Computed values

NbSiC2 (space group P3m1); SevenNet-0 (machine-learned potential); V/N: 12 Å³ per atom
GeSSe (space group P21/m); DFT-LDA; electronic density of states near the Fermi level (within about 0.2 eV): 0.130 states/eV per atom